## ordered Cd0.6Mg0.4Te (space group R3m, #160)
LAK results
harmonic mean of the directional hole effective masses: 0.344 mₑ

## Pt8Li (space group I4/mmm), on the lattice of Pt8Cu
HISS results
DOS within ~0.2 eV of EF: 0.552 states/eV per atom